formula	space group	theory	remark	formation energy from the elements [eV per atom]
intermetallic Rh$_3$Pt$_3$Au$_2$Zn$_4$	No. 139	r²SCAN+SOC	-	-0.30
barium yttrium silver oxide Ba$_2$YAgO$_4$	No. 123	WC	-	-2.45
TiPdGe	P-6m2	DFT (r2SCAN)	-	-0.66
Zn2Ni3Si	R-3m	hybrid DFT (HSE06)	-	-0.33
Li2InGaTe4	I-4	DFT (LDA)	doubtful: it includes the strain energy of another functional's geometry	-0.58
Zn$_2$GeSiSb$_4$	No. 121	DFT (PBEsol)	-	0.06
Ba3NF3	P21/m	DFT (r2SCAN)	-	-2.88
intermetallic YScZr	No. 156	rev-vdW-DF2	-	0.08
intermetallic RhCu$_2$Al$_3$	No. 164	hybrid DFT (HSE06)	-	-0.62
Ti$_4$As$_4$TeSe$_3$	No. 5	DFT (LDA)	doubtful: it includes the strain energy of another functional's geometry	-0.90
Zn2SnGeO6	R3	r²SCAN+rVV10	-	-1.80
Na$_3$Br$_2$Cl	No. 63	DFT (LDA)	doubtful: it includes the strain energy of another functional's geometry	-1.83
W$_2$V$_2$Ge$_3$Si$_5$	No. 99	DFT (LDA)	-	-0.32
strontium aluminum selenide SrAl$_2$Se$_4$	No. 66	AM05	doubtful: it includes the strain energy of another functional's geometry	-1.23
Sc4Sb3Se	Pm-3m	DFT (r2SCAN)	-	-1.31
intermetallic TiRhCuAl	No. 216	MACE-MPA-0 (machine-learned potential)	-	-0.64
intermetallic Ti$_2$ZrRh	No. 123	DFT (r2SCAN)	-	-0.42
In$_2$Ga$_2$PSb$_3$	No. 160	r²SCAN+rVV10	doubtful: it includes the strain energy of another functional's geometry	-0.22
SrMgAsBr	No. 129	DFT (r2SCAN)	-	-1.50
calcium aluminum sulfide Ca$_2$Al$_2$S$_5$	No. 46	MS-B86bl	-	-1.48
AlB4N3P2	Cm	hybrid DFT (HSE06)	-	-0.46
Zn3HgSn8	Pm-3m	DFT (LDA)	-	0.14
LiAgTe	Cmme	rSCAN	-	-0.56
Hf$_3$Zr$_2$S$_6$Se$_4$	No. 156	rev-vdW-DF2	-	-1.63
Al2SnSe	I-42d	PET-MAD-S 1.6 (machine-learned potential)	-	-0.27
K$_2$YO$_6$I	No. 225	SCAN+rVV10	-	-2.07
CuAgZnSiSe4	I-4	DFT (LDA)	-	-0.26
magnesium cadmium selenide MgCdSe$_2$	No. 115	vdW-DF-C09	-	-0.90
Pd6In3Hf2Ga	Cmmm	hybrid DFT (HSE06)	-	-0.80
CsMgN3O6	R3	PBEsol+D3(BJ)	-	-1.05
yttrium zirconium lead antimonide Y$_4$Zr$_4$Pb$_3$Sb	No. 107	DFT (PBEsol)	-	-0.59
CaInO$_6$I	No. 149	GAM	-	-1.21